DFT results

Within r²SCAN+rVV10, methanol adsorbed on clean Pd(111) (intact molecule, surface coverage 0.95 nm^-2) is found to have a shortest O(adsorbate)-Pd(surface) bond length of 2.28 angstrom, a maximum adsorption-induced C–O bond length change of 0.018 angstrom, a maximum adsorption-induced O–H bond length change of 0.007 angstrom and a maximum adsorption-induced C–H bond length change of -0.003 angstrom.